Simulation summary

RbTlSrCl6 (P-31c) was studied in r2SCAN+rVV10, where its electron effective mass m* equals 2.00 m0. Within r²SCAN, RbLiMnTe2 (I-4m2) is found to have an average spin moment per Mn atom including induced moments of 4.85 Bohr magnetons. Within r²SCAN, Sc3Ru3Ge2B (P-62m) is found to have a formation energy per atom of -0.83 eV per atom. Within r²SCAN, PdCu2Zn3 (P4/mmm) is found to have a closest Cu–Zn contact distance of 2.53 Å and a closest Pd–Zn contact distance of 2.62 Å. Within r2SCAN+rVV10, Tl2BaSnSe4 (I-42m) is found to have a calculated minimum direct band gap of 1.22 eV and a calculated band gap with SOC of 0.93 eV. Within r²SCAN, Au2F5 (P-1) is found to have a mean Bader effective charge QB of Au of 1.42 e and a mean Bader effective charge QB of F of -0.57 e. YFe4Sn6 (I-42m) was studied in r²SCAN, where its closest Fe–Fe contact distance equals 2.41 Å, its closest Fe–Sn contact distance equals 2.60 Å and its closest Y–Sn contact distance equals 3.25 Å. Within r2SCAN+rVV10, ZrVTe4 (P2/m) is found to have a relative change in magnetic moment per unit volumetric strain, (dM/M)/(dV/V) of 0.32 and a bulk modulus of elasticity of 30.8 GPa. Within r²SCAN, Y2PS (P4/mmm) is found to have a formation energy per atom of -2.14 eV per atom. Within r²SCAN, ZrNiSi (Pnma) is found to have a density of states at the Fermi energy of 0.16 per eV per atom. PtF4 (P2/c) was studied in r²SCAN, where its Eg (r2SCAN, no SOC) equals 1.90 eV. HfTiSnC (P-6m2) was studied in HSE, where its calculated E_gap equals 0.00 eV. BaV2O6 (P21/c) was studied in r2SCAN + SOC, where its SOC-induced valence-band spin splitting equals 0.00 meV, its valence-band spin-splitting coefficient α equals 0.00 eV Å, its spin-orbit-induced spin splitting in the conduction band equals 0.00 meV and its conduction band spin splitting parameter αc equals 0.00 eV Å. Within r²SCAN, Li4RhSiO6 (C2) is found to have a Curie temperature TC of 18 K, a mean-field estimate of the ordering temperature of 31 K, a Weiss temperature of 31 K, a magnon band width of 30 meV, a spin wave stiffness D of 35 meV Å² and a micromagnetic exchange stiffness of 0.14 pJ/m. ZrRhPd2 (P4/mmm) was studied in r²SCAN, where its 450 nm reflectance equals 65 %, its 550 nm reflectance equals 60 %, its 633 nm reflectance equals 57 % and its 650 nm reflectance equals 56 %. ZrCuZnSn (Pmmm) was studied in r²SCAN, where its electron occupation of the 4d subshell per zirconium atom equals 3.6, its barycentre of the filled part of the Zr 4d band referenced to the Fermi energy equals -2.13 eV, its electron occupation of the 3d subshell per copper atom equals 9.7, its barycentre of the filled part of the Cu 3d band referenced to the Fermi energy equals -2.94 eV, its electron occupation of the 3d subshell per zinc atom equals 9.9 and its barycentre of the filled part of the Zn 3d band referenced to the Fermi energy equals -7.46 eV. Within r²SCAN, Ta4V2Ge3C3 (C2/c) is found to have an EFG Vzz (V) of 0.74 ×10²¹ V/m², an EFG asymmetry parameter η at the V site of 0.50, a magnitude of e²qQ/h at the V site of 0.933 MHz and a max. NQR freq. (V) of 0.195 MHz. K3Mg2VF9 (P-3m1) was studied in r2SCAN+U, where its electron effective mass m* equals 0.53 m0. Within r2SCAN+rVV10, Au2GeTe2 (P21/c) is found to have a shear modulus μ of 7.1 GPa, an E of 19.7 GPa, a negative ratio of transverse to axial strain of 0.39, a mass density of 8.36 g cm⁻³, a bulk modulus of elasticity of 26.5 GPa and a universal anisotropy factor AU of 4.5. Within r2SCAN+rVV10, Zn2AuGaTe4 (I-42m) is found to have a bulk modulus B of 55 GPa. Within r²SCAN, MgHfPd (P4/nmm) is found to have a formation energy per atom of -0.54 eV per atom. Within r²SCAN, K3VO(CO3)(O2)2 (Cm) is found to have a mean Bader basin volume V_Bader of K of 19.4 Å^3, a mean Bader basin volume V_Bader of V of 6.5 Å^3, a mean Bader basin volume V_Bader of C of 3.6 Å^3 and a mean Bader basin volume V_Bader of O of 15.3 Å^3. Within r²SCAN, Na2MnSb2S6 (C2/m) is found to have a magnitude of the Mn spin magnetic moment with spin-orbit coupling of 3.62 Bohr magnetons and a spin contribution to the total magnetic moment with SOC of 3.46 μB per formula unit. Within r²SCAN, PrTi2Al20 (Fd-3m) is found to have a 450 nm reflectance of 66 %, a 550 nm reflectance of 70 %, a 633 nm reflectance of 72 % and a 650 nm reflectance of 73 %.